DFT results

We ran CCSD(T)//ωB97X-D3(BJ) on the gas-phase dissociative electron attachment e⁻ + GeH4 → GeH3 + H⁻ (remark: not checked against measurements) and found that its thermodynamic energy threshold E_thr at 0 K is 2.88 eV.